Simulation summary

Compound & Symmetry & Case & Method & Remark & Result \\
\hline
GaTiO₃ & No. 161 & - & DFT-PBEsol & - & net spin moment 0.20 μB per atom \\
InCd₂SbO₂ & No. 139 & - & CHGNet 0.3.0 (machine-learned potential) & doubtful: it relaxed to a cell whose proportions differ from the given one's by over 8% & cell volume per atom 20.9 Å³/atom \\
W3MoS6Te2 & Pm & - & PBE+D3(BJ) & - & electron effective mass 0.60 m0 \\
BiSnAu₁₀ & No. 5 & +0.8% strain applied along the [100] axis & DFT-PBE & - & cell volume per atom 19.4 Å³/atom \\
Ruddlesden-Popper MoSr₂O₄ & - & - & DFT-PBEsol & - & density of states within about 0.2 eV of the Fermi energy 0.355 states/eV per atom \\
Al₄Co₂MoW & No. 25 & (001) biaxial strain, ε = -1% & DFT-PBE & not the ground state & cell volume per atom 13.8 Å³/atom \\
ZnMg₆S₇ & No. 119 & - & DFT (LDA) & - & E_form -1.42 eV atom⁻¹ \\
rocksalt CsF & No. 225 & (001) biaxial strain, ε = +1% & DFT-PBEsol & - & lowest zone-center optical phonon frequency (negative if imaginary) 102.7 cm^-1 \\